When a neutral tin self-interstitial (Sn_i) in AgSnBi (No. 216) (24-atom supercell) is calculated with r²SCAN, the density of states within about 0.4 eV of the Fermi level is 0.359 states/eV per atom. When a neutral missing nitrogen atom (v_N) (site 3 of 4) in TaW3N4 (No. 25) (32-atom supercell) is calculated with HSE03, the density of states within about 0.4 eV of the Fermi level is 0.353 states/eV per atom. We ran PBEsol on Re substituting for W in UWC2 (Pnma) (12.5% Re) and found that its density of states within about 0.4 eV of the Fermi level is 0.956 states/eV per atom. We ran r²SCAN on neutral antisite phosphorus on the aluminum sublattice (P_Al) in NiAs-type AlP (72-atom supercell) and found that its density of states within about 0.4 eV of the Fermi level is 0.127 states/eV per atom. When a neutral Cr-on-Si antisite in CeCr2CSi2 (P4/mmm) (24-atom cell) is calculated with PBEsol, the density of states within about 0.4 eV of the Fermi level is 1.229 states/eV per atom. We ran r²SCAN on Mn2ZnGa (No. 123) and found that its density of states within about 0.4 eV of the Fermi level is 0.552 states/eV per atom, its spin polarisation near the Fermi level is -35.25 % and its largest spin moment on one atom is 3.356 μB. When HfPt4In (P21/m) is calculated with HSE06, the density of states within about 0.4 eV of the Fermi level is 0.243 states/eV per atom. We ran HSE06 on a neutral Al vacancy (site 1 of 9) in PtNiAl3 (P3m1) (45-atom cell) and found that its density of states within about 0.4 eV of the Fermi level is 0.209 states/eV per atom. When iridium-site rhodium (Rh_Ir) in LaIrO4 (No. 14) (1 out of 4) is calculated with HSE06 (remark: doubtful: the cells may be in different spin or electronic states, so their differences needn't come from the stated change), the density of states within about 0.4 eV of the Fermi level is 0.035 states/eV per atom. We ran HSE06 on RuCuO4 (Pnc2) and found that its density of states within about 0.4 eV of the Fermi level is 0.321 states/eV per atom. When molybdenum-site niobium (Nb_Mo) in Ti3MoRuCo (No. 99) (1 out of 4) is calculated with optB86b-vdW, the density of states within about 0.4 eV of the Fermi level is 0.839 states/eV per atom. When tin-site zinc (Zn_Sn) in YRh3Sn2 (No. 183) (1 out of 12) is calculated with HSE06, the density of states within about 0.4 eV of the Fermi level is 0.268 states/eV per atom. When a neutral missing silicon atom (v_Si) (site 2 of 3) in Ba2Au2Al6Si3 (No. 107) (26-atom supercell) is calculated with r2SCAN+SOC, the density of states within about 0.4 eV of the Fermi level is 0.261 states/eV per atom. We ran r²SCAN on manganese-site antimony (Sb_Mn) in MnNi3S4 (No. 215) (1 out of 4) and found that its density of states within about 0.4 eV of the Fermi level is 0.702 states/eV per atom. When oxygen-site nitrogen (N_O) in double perovskite Ba2LaIrO6 (No. 148) (1 out of 18) is calculated with HSEsol, the density of states within about 0.4 eV of the Fermi level is 0.014 states/eV per atom, the net spin moment of the cell is 3 μB and the largest spin moment on one atom is 1.024 μB. When Zr6AlGaP (No. 174) is calculated with HSE06, the density of states within about 0.4 eV of the Fermi level is 0.654 states/eV per atom, the shear modulus (Hill average) is 70.98 GPa, the Young's modulus (Hill average) is 179.0 GPa, the highest zone-centre vibration of the computed cell is 374.0 cm⁻¹, the energy of mixing from Zr6Al2P and Zr6Ga2P in the P-62m structure is 2.008 meV/atom and the Poisson's ratio (Hill average) is 0.261.